| crystal | system | theory | remark | result |
|---|---|---|---|---|
| free-standing (100) slab of antipolar orthorhombic (Pbca) Hf0.5Zr0.5O2 with 12 cation layers | hkl relative to a 10.0 Å × 5.2 Å × 5.1 Å cell, alternating Hf and Zr cation planes, unpassivated | r²SCAN+rVV10 | this method missed its lab check | (d_1,2 − d_bulk)/d_bulk for cation planes numbered from the surface (mean over both sides of the slab) -2.2 %; (d_2,3 − d_bulk)/d_bulk for cation planes numbered from the surface (mean over both sides of the slab) 0.1 %; (d_3,4 − d_bulk)/d_bulk for cation planes numbered from the surface (mean over both sides of the slab) -0.2 %; (d_4,5 − d_bulk)/d_bulk for cation planes numbered from the surface (mean over both sides of the slab) 0.0 %; (d_5,6 − d_bulk)/d_bulk for cation planes numbered from the surface (mean over both sides of the slab) -0.1 %; (d_6,7 − d_bulk)/d_bulk for cation planes numbered from the surface (mean over both sides of the slab) -0.1 % |
| vacuum-separated ZrO2 (110) slab containing 8 cation planes and constructed from the non-centrosymmetric orthorhombic structure (space group Pca2_1) | polar c direction, ε∥ = +3% (biaxial), both faces bare | r²SCAN+rVV10 | this method missed its lab check | (d_1,2 − d_bulk)/d_bulk for cation planes numbered from the surface (mean over both sides of the slab) -20.7 %; (d_2,3 − d_bulk)/d_bulk for cation planes numbered from the surface (mean over both sides of the slab) 10.0 %; (d_3,4 − d_bulk)/d_bulk for cation planes numbered from the surface (mean over both sides of the slab) -7.5 %; (d_4,5 − d_bulk)/d_bulk for cation planes numbered from the surface (mean over both sides of the slab) 4.8 % |